Calculated properties

compound	symmetry	case	method	volume [Å³/atom]
trigonal SrCd₂O₃	P3̄m1	-	DFT (LDA)	13.5
trigonal TiSnTaSe₆	P3m1	(101̄0) plane strained biaxially by +1%	rVV10	24.6